Computed values

crystal	space group	system	functional	calculated E<sub>g</sub> (direct) [eV]	experiment
CuI	-	sheet, +3% in-plane uniaxial strain perpendicular to the shortest lattice vector, other dimensions fixed	DFT (PBEsol)	2.019	-
Cl<sub>8</sub>HfZr	P2	(001) plane strained biaxially by +3%	LAK	4.134	-
As<sub>2</sub>Se<sub>3</sub>	C2/m	-	HSE06 hybrid DFT	1.086	As2Se3 (phase not stated): smallest direct gap 2.0 eV (single crystal, 300 K, optical absorption)
cubic BH<sub>4</sub>K	F-43m	+2% strain along the [110] axis, no transverse cell relaxation	GW (G0W0 from PBE)	9.522	-